DFT results

A neutral oxygen interstitial (O_i) in tetragonal MgIrCu2 (space group P4/mmm, tetragonal) (supercell size: 32 atoms, reference: pure elements) was studied in DFT-PBEsol, where its ΔEf equals -0.49 eV.
In experiments on undoped Ga2S3 (α, monoclinic, Cc), the optical gap is 3.44 eV. Na substituting for Ga (site 2 of 2) in monoclinic Ga2S3 (space group Cc) (1 in 12) was studied in DSH, where its calculated maximum bandgap in the neighbourhood of the Fermi energy equals 3.108 eV and its calculated gap between the highest occupied and lowest unoccupied levels equals 3.108 eV.